DFT results

Within hybrid DFT (HSE06), Be on C's site next to Si on C's site in C in Fd-3m (charge -1, spin 1/2, about C3v symmetry, nucleus: C with 3 C at 1.51 to 1.53 Å and 1 Be at 1.61 Å, 2.51 Å from the atom with the most spin, mean of 3 alike) is found to have a ¹³C hyperfine tensor eigenvalue with the smallest absolute value of 11.2 MHz, a ¹³C hyperfine tensor eigenvalue with the second-largest absolute value of 11.7 MHz, a ¹³C hyperfine principal value A_zz (largest in magnitude) of 34.4 MHz and a part of the ¹³C hyperfine constant a_iso due to core-electron spin polarization of -7.77 MHz.
Within hybrid DFT (HSE06), the (Ti(Si)–O(i)) defect complex in 4H-SiC in P6_3mc, #186 (4H polytype, charge -1, spin 1/2, on the quasi-cubic site of Si, about Cs symmetry, nucleus: C with 4 Si at 1.87 to 1.89 Å, 3.5 Å from the atom with the most spin, mean of 2 alike) (remark: this charge is never the stable one; sensitive to the k-mesh) is found to have a ¹³C hyperfine tensor eigenvalue with the smallest absolute value of 20.0 MHz, a ¹³C hyperfine tensor eigenvalue with the second-largest absolute value of 20.1 MHz, a ¹³C hyperfine principal value A_zz (largest in magnitude) of 22.5 MHz and a part of the ¹³C hyperfine constant a_iso due to core-electron spin polarization of 0.28 MHz.